Simulation summary

DFT (r2SCAN) predicts that A15 CoV3 (at the r2SCAN equilibrium geometry) has a ⟨vF⟩ of 3.52 ×10⁵ m/s.